PET-OMat-S (machine-learned potential) run on MgBe2ZnSe2S2 (space group P2) finished: atomic volume = 19.4 Å³/atom
HISS run on TiRuNiAl (space group F-43m) (remark: doubtful: the average over energy may be far from the value at the Fermi level itself, and can even change the other way) finished: N(E) within ~0.2 eV of EF = 0.558 states/eV per atom
r2SCAN meta-GGA run on ZnPdCe2O6 (space group R-3, No. 148) (remark: without LO-TO splitting) finished: highest Γ-point phonon frequency = 538 cm-1
r2SCAN+D4 run on CuBC4N4 (space group P-43m, No. 215), -2.4% equibiaxial strain in (001) finished: energy relative to the unstrained structure = 1.225 meV per atom, average in-plane stress (σxx + σyy)/2 (tensile > 0) = -0.518 GPa
HSE06+D3(BJ) run on AsSeCl (space group C2/m, No. 12) finished: calculated bandgap = 1.52 eV
r2SCAN meta-GGA run on CoLuC2 (space group Amm2, No. 38) finished: d_max from C to its first coordination shell = 1.376 Å
DFT-LDA run on ordered KLiSe0.5S0.5 (space group Imma, No. 74) (remark: doubtful) finished: harmonic mean of the directional hole effective masses = 0.949 m_e
r2SCAN+rVV10 run on ZnGeS2 (space group P3m1, No. 156) finished: formation enthalpy = -0.58 eV/atom
HSE06 hybrid DFT run on Ta3WCo2 (space group Fmm2) finished: calculated bandgap = 0.00 eV
DFT (PBEsol) run on SrBaZnN2 (space group I4mm) (remark: doubtful: two programs disagree under PBEsol) finished: conduction-band effective mass = 0.95 m_e
r2SCAN meta-GGA run on Ca2YLuCo4Ge4 (space group C2/m) finished: N(E) within ~0.4 eV of EF = 0.755 states/eV per atom, highest Γ-point phonon frequency of the simulation cell = 253.4 cm-1
PET-OMat-S (machine-learned potential) run on monoclinic RbCN finished: atomic volume = 27.3 Å³/atom
HSE06 hybrid DFT run on PtCoSi2 (space group Pmc21, No. 26) finished: atomic volume = 13.0 Å³/atom
r2SCAN+D3(BJ) run on PtSeTe (space group C2/m, No. 12), [010]–[001] shear strain: +2.25% finished: mean nearest-neighbour distance = 2.572 Å, shortest bond length from Pt to its first coordination sphere = 2.523 Å, d_max from Pt to its first coordination shell = 2.684 Å
HSE06 hybrid DFT run on WMoSiGe3 (space group Cm), -1% uniaxial strain along [100] finished: N(E) within ~0.2 eV of EF = 0.066 states/eV per atom, energy relative to the unstrained structure = 2.000 meV per atom, uniaxial normal stress (compression negative) = -4.439 GPa
r2SCAN meta-GGA run on Ca2SSe (space group P4/mmm), +1.5% biaxial strain in the (001) plane finished: strain along the (001) plane normal = -0.502 %